Crystal & Space group & Theory & Mixing enthalpy with respect to Pmm2 GaAl$_5$P$_3$Sb$_3$ and Pmm2 GaIn$_5$P$_3$Sb$_3$ [meV per atom] \\
\hline
GaAlIn4P3Sb3 & Pmm2 & TM & -6.971 \\